| formula | theory | remark | log10 of an upper bound on the high-pressure rate constant in s⁻¹ at 200 °C | log10 of an upper bound on the high-pressure rate constant in s⁻¹ at 300 °C | log10 of an upper bound on the high-pressure rate constant in s⁻¹ at 400 °C |
|---|---|---|---|---|---|
| gas-phase reaction Mg(nPr)Cl → MgCl + nPr | a collision-limit estimate on CCSD(T)//PBE0-D3(BJ) | not checked against measurements | -8.9 | -4.1 | -0.8 |
| gas-phase reaction Sc(allyl)3 → Sc(allyl)2 + allyl | a collision-limit estimate on ωB97M(2)//PBE0-D3(BJ) | not checked against measurements | -14.4 | -8.6 | -4.5 |